{"compound": "the reaction Pt(MeCp)(CH3)2* → Pt(CH3)2* + (MeCp)* on Si-terminated PtSi(011) (axes b < a < c)", "method": "harmonic transition-state theory on rev-vdW-DF2", "remark": "this method missed its lab check on barriers", "log10 of the forward rate constant in s⁻¹ (200 °C)": 10.0, "log10 of the forward rate constant in s⁻¹ (300 °C)": 10.5, "log10 of the forward rate constant in s⁻¹ (400 °C)": 10.9}
{"compound": "the reaction Ni(Cp)* + H* → Ni* + CpH* on Ni(111)", "method": "rev-vdW-DF2", "remark": "the saddle is only one stage's, and another may be higher; DFT didn't follow the whole path", "Ni-C distance in the transition state (breaking bond) [Å]": 1.95, "C-H distance in the transition state (forming bond) [Å]": 1.43, "magnitude of the transition state's imaginary frequency (rigid slab) [cm-1]": 874, "net Bader charge on the adsorbate in the transition state [e]": -0.30, "zero-point correction to the forward barrier [eV]": -0.13}
{"compound": "aqueous Si-O scission with OH⁻ as the etching species (Si(OH)3-OSiH3 cluster for SiO2)", "system": "6 extra explicit H2O, [etchant] = 1 M, associative pathway", "method": "B3LYP-D4/C-PCM", "remark": "this method missed its lab check", "Gibbs energy rise at 25 °C (between the two points that set ωB97M-V's barrier) [kJ/mol]": 77.0}
{"compound": "β-Si3N4(0001) with NH2 and NH coverages of 6.0 and 6.0 nm⁻²", "system": "band of the antisymmetric N-H stretch of NH2 bonded to Si (one mode per cell) at the reacting site after the step Ru(dmbd)(CO)3 → Ru(dmbd)(CO)2* + CO (dmbd = 2,3-dimethylbutadiene), lateral cell size 1.5 nm²", "method": "rev-vdW-DF2", "remark": "such values missed their lab check in r2SCAN+rVV10; the product may have lower forms", "harmonic wavenumber [cm-1]": 3454}
{"compound": "reactant complex of the gas-phase oxidative addition Ir(Me-amd)(CO)2 + CH3CH2I → Ir(Me-amd)(C2H5)I(CO)2", "system": "singlet; Me-amd: N,N'-dimethylacetamidinate", "method": "PBE0-D3(BJ)//ωB97X-D3(BJ)", "remark": "not checked against measurements", "enthalpy at 298 K relative to the separated reactants [kJ/mol]": -26.7}
{"compound": "amorphous gallium zinc oxide with an atomic Ga:Zn ratio of 5:1", "system": "O atom (bonded to 3 Ga at 1.85 to 2.04 Å), undefected host, quenched structure no. 7", "method": "DFT-r2SCAN", "remark": "such values missed their lab check; a learned potential made the glass", "quadrupole coupling C_Q of ¹⁷O [MHz]": 6.32, "field-gradient asymmetry η": 0.31}
{"compound": "diamond-cubic Ge", "system": "In-vacancy pair (InGe–VGe), at the measured lattice, charge 0, spin 1/2, about C2h symmetry, nucleus: Ge with 4 Ge at 2.45 to 2.46 Å, 6.34 Å from the atom with the most spin, mean of 2 alike", "method": "r2SCAN on HSE06 geometries", "remark": "probably depends on the cell's size; sensitive to the k-mesh", "net spin on the atom (in its Voronoi cell) [electrons]": 0.006}
{"compound": "MgZn7Se8", "space_group": "F-43m", "system": "Si on Se's site, an ordered alloy, on the 16e site with 4 Zn neighbours at a mean 2.47 Å", "method": "G₀W₀@r2SCAN + r2SCAN relaxation energies", "remark": "a charge may not be stable; an unsure finite-size correction; may be too deep; the host's gap may be too narrow; not converged with the cell's size; not checked against measurements", "transition level above valence band (+4/+2) [eV]": 0.46}
{"compound": "amorphous In-Ga-Zn-O (In:Ga:Zn = 2:1:2)", "system": "O atom (bonded to 1 In, 1 Ga and 1 Zn; 3.73 Å from the defect) at interstitial H (charge -1; as H on metal; nearest metals Zn at 1.7 Å, Zn at 1.8 Å, In at 3.0 Å, Ga at 3.0 Å and In at 3.2 Å)", "method": "HSE06 on r2SCAN geometries", "remark": "such values missed their lab check; a learned potential made the glass; usually not the lowest form at this charge", "quadrupole coupling C_Q of ¹⁷O [MHz]": 3.95}
{"compound": "amorphous In-Ga-Zn-O (In:Ga:Zn = 1:2:1)", "system": "Ga atom (neighbours O at 1.82, 1.82, 1.85 and 1.86 Å; nearest metal Zn at 2.89 Å), undefected host, quenched structure no. 8", "method": "r2SCAN ΔSCF", "remark": "not checked against measurements; a learned potential made the glass", "core-level Ga 2p binding-energy shift (relative to its element's mean in the defect-free film) [eV]": -0.22}
{"compound": "hexagonal La2O3", "space_group": "P-3m1", "system": "Zr on La's site next to a vacancy of O, charge -2, spin 3/2, on the O site with 4 La at a mean 2.39 Å, about C3v symmetry, nucleus: Zr with 3 O at 2.06 Å, part of the defect, 3.42 Å from the atom with the most spin", "method": "PBEsol on HSE06 geometries", "net spin on the atom (in its Voronoi cell) [electrons]": 0.365}
{"compound": "ZrB2", "space_group": "P6/mmm", "system": "Si on B's site, rich limits set by the pure elements or spontaneous vacancies, ignoring other compounds", "method": "DFT-r2SCAN", "remark": "not checked against measurements; may not be converged with the cell's size", "solution energy (Zr-rich, Si from bulk Si) [eV]": 0.60, "solution energy (B-rich, Si from bulk Si) [eV]": 2.20}
{"compound": "C at the Ag Σ11 (113) symmetric tilt GB with [1-10] tilt axis (fcc)", "system": "most stable interstitial segregation site, A = 0.70 nm² per solute atom", "method": "DFT-r2SCAN", "remark": "this method missed its lab check", "segregation energy from an interstitial site in bulk Ag (negative if bound) [eV]": -0.31}
{"compound": "amorphous Ga-Zn oxide (Ga:Zn = 1:1)", "system": "O atom (bonded to 2 Ga and 1 Zn; 3.10 Å from the defect) at interstitial H (charge +1; as a hydroxyl; nearest metals Ga at 2.4 Å, Zn at 2.6 Å, Zn at 2.9 Å, Ga at 3.2 Å and Zn at 3.2 Å)", "method": "DFT-r2SCAN", "remark": "not checked against measurements; a learned potential made the glass; includes a lasting rearrangement of the glass; without the cell's charged background, about 0.2 eV higher per unit of positive charge; with the core hole its sign may differ", "initial-state O 1s binding-energy shift (relative to its element's mean in the defect-free film) [eV]": 0.29, "initial-state O 1s binding-energy shift (relative to the same atom without the defect) [eV]": -0.03}
{"compound": "P-substituted ZnTe (F-43m, 3.12% P occupancy on the Te site, 5.6×10²⁰ cm⁻³)", "system": "without spin-orbit coupling, r2SCAN+rVV10 cell size and shape kept as before doping, periodically spaced neutral dopants", "method": "DFT-r2SCAN", "remark": "the same calculation in HSE06 missed its lab check", "theoretical change in the band gap (undoped host with as many holes in jellium) [eV]": 0.010, "rise of the absorption edge (undoped host with as many holes in jellium) [eV]": 0.300, "optical effective mass (undoped host with as many holes in jellium) [m_e]": 0.525, "unscreened plasma energy (undoped host with as many holes in jellium) [eV]": 1.21}
{"compound": "cubic Y2O3", "system": "Ge-Si pair (GeY–SiY), charge -2, C1 symmetry, local vibrational mode: the 2nd highest of 3, mainly a stretch of O-Si", "method": "DFT-r2SCAN", "remark": "its lab check passed, but had no case like this", "isotope shift of the harmonic wavenumber (³⁰Si in place of ²⁸Si at the defect's Si) [cm-1]": -9.3, "isotope shift of the harmonic wavenumber (¹⁸O in place of ¹⁶O at an O 1.69 Å from the defect's Si) [cm-1]": -19.8}
{"compound": "Ga vacancy with added 3 H near the interface of Si3N4 on the polar faces of Al0.25Ga0.75N", "system": "interface 1: metal-face Al0.25Ga0.75N(0001)/Si3N4, 3.2 Å into Al0.25Ga0.75N", "method": "HISS", "remark": "one site in one model; the defect moves or rebonds away from this site; not checked against measurements", "binding energy (positive if bound) relative to 3 free H atoms (Fermi level at the VBM of Al0.25Ga0.75N) [eV]": 11.10}
{"compound": "Al(dmap)I2 adsorbed on Al/Cu-terminated θ-CuAl2(101)", "system": "dmap: 1-dimethylamino-2-propoxide", "method": "detailed balance with unit sticking on r2SCAN+rVV10//rev-vdW-DF2", "remark": "the same calculation in rev-vdW-DF2 missed its lab check on binding energies; some starts fell apart, so it may be short-lived", "log10 of the desorption rate constant in s⁻¹ (200 °C)": 1.0, "log10 of the desorption rate constant in s⁻¹ (300 °C)": 4.0, "log10 of the desorption rate constant in s⁻¹ (400 °C)": 6.1}
{"compound": "amorphous indium zinc oxide with an atomic In:Zn ratio of 2:1", "system": "H atom (of a hydroxyl; nearest O at 0.973 and 2.04 Å; its O has Zn at 1.96 Å (which has 4 O), Zn at 1.97 Å (4 O), In at 2.46 Å (5 O)) at interstitial H (charge -1; as a hydroxyl; nearest metals Zn at 2.3 Å, Zn at 2.4 Å, Zn at 2.7 Å, In at 2.7 Å and In at 3.0 Å)", "method": "LAK on r2SCAN geometries", "remark": "such values missed their lab check, which had only other elements; a learned potential made the glass; it may ionize in a larger cell; metals trap two of the electrons, and in HSE06 such forms are almost never as stable as charge +1", "quadrupole coupling C_Q of ²H [MHz]": 0.268, "field-gradient asymmetry η": 0.06}
{"compound": "transition state for the gas-phase protolysis reaction RhF6 + HCOOH → Rh(HCOO)F5 + HF", "system": "quartet path, step 1 of 3", "method": "ωB97X-D3(BJ)", "magnitude of the imaginary frequency [cm-1]": 125, "F-O distance (additional bond between the two reactants) [Å]": 2.04, "F-O Mayer bond order (additional bond between the two reactants)": 0.31, "total Hirshfeld charge on the first reactant's atoms [e]": -0.26, "net spin population on the first reactant's atoms": 2.75}
{"compound": "ferroelectric Pca2_1 Hf0.5Zr0.5O2(001) film sandwiched between O-terminated IrO2(100) electrodes under short-circuit conditions", "system": "8 cation planes thick, ordered alloy, rutile IrO2 strained to fit the film, abrupt single-domain model, polarization counted from cubic fluorite, with 1 O added for each outermost cation at its top interface, polarized toward the top interface, at the interface that the polarization points away from", "method": "r2SCAN+rVV10", "remark": "not checked against measurements", "areal density of contacts from the film's Hf to the electrode's Ir [per nm²]": 6.3, "shortest length of contacts from the film's Hf to the electrode's Ir [Å]": 3.11, "mean length of contacts from the film's Hf to the electrode's Ir [Å]": 3.31}
{"compound": "aqueous In-As scission with OH⁻ as the etching species (In(OH)2(H2O)-AsH2 cluster for InAs)", "system": "no further explicit waters, etchant at 1 mol/L, hydrolysis", "method": "ωB97M-V/SMD//B3LYP-D4", "remark": "this method missed its lab check; the change with temperature is unreliable; the metal has fewer neighbors than in many solids, so may react far more easily than its film; the metal may hold too few waters; with so few waters the barrier may be far off; ωB97M-V's barriers on metals are below measured ones", "Gibbs energy barrier at 80 °C (largest rise from the reactants or any minimum reached first) [kJ/mol]": 104.9, "log10 of the Eyring rate per bond in s⁻¹ (80 °C, 1 mol/L of etchant)": -2.6}
{"compound": "aqueous-phase scission of the scandium–oxygen bond in ScCl2(H2O)-OSc(OH)2(H2O) (a molecular model for Sc2O3) by H2O2 (whose oxygen–oxygen bond stays intact)", "system": "3 additional explicit water molecules, 1 M etchant, pathway in which the metal first binds the incoming group", "method": "ωB97M-V/SMD//B3LYP-D4", "remark": "this method missed its lab check; in ωB97M-V/SMD it lies below a neighboring minimum, so is no barrier from that side; includes the metal's uptake of water; the metal may hold too few waters; forms with a further bridge, which can be much lower, were left out", "Gibbs energy of the first transition state relative to the separated reactants (Sc-O forms, 25 °C) [kJ/mol]": -81.5, "Gibbs energy of the second transition state relative to the separated reactants (H transfer, 25 °C) [kJ/mol]": -107.8}
{"compound": "(111) MgO/ZnO superlattice in the rock-salt structure", "system": "stress-free R-3m phase, 3/1 cation-plane repeat, pseudocubic a ≤ b ≤ c, monodomain, clamped (constant strain) at 0 K", "method": "DFT (LDA)", "remark": "not checked against measurements; r2SCAN+rVV10 misses the rise in permittivity seen in real (Be,Mg)O films", "lowest principal static permittivity": 11.2, "middle principal static permittivity": 12.6, "highest principal static permittivity": 12.6}